IrPdGe [P4/nmm] / DFT (PBEsol) (remark: without LO-TO splitting) / ω_max(Γ): 285 cm⁻¹
tetragonal sodium palladium thallium fluoride NaPdTl2F6 [I4/mmm, tetragonal] / PET-MAD-S 1.6 (machine-learned potential) (remark: without LO-TO splitting) / ω_max(Γ): 531 cm⁻¹
monoclinic intermetallic WCr5 [C2/m, monoclinic] / DFT (PBEsol) (remark: without LO-TO splitting) / ω_max(Γ): 356 cm⁻¹
tetragonal calcium lead telluride Ca4PbTe5 [I4/mmm, tetragonal] / PET-MAD-S 1.6 (machine-learned potential) (remark: without LO-TO splitting) / ω_max(Γ): 190 cm⁻¹
rhombohedral vanadium tin oxide VSnO2 [R-3m, rhombohedral] / CHGNet 0.3.0 (machine-learned potential) (remark: without LO-TO splitting) / ω_max(Γ): 436 cm⁻¹
orthorhombic intermetallic TiTa5W6 [Immm, orthorhombic] / EAM (force field) (remark: without LO-TO splitting) / ω_max(Γ): 257 cm⁻¹
trigonal InGeO3 [P-31m, trigonal] / SevenNet-0 (machine-learned potential) (remark: without LO-TO splitting) / ω_max(Γ): 714 cm⁻¹
tetragonal intermetallic MgHfPt2Bi2 [I-42d, tetragonal] / DFT (PBEsol) (remark: without LO-TO splitting) / ω_max(Γ): 222 cm⁻¹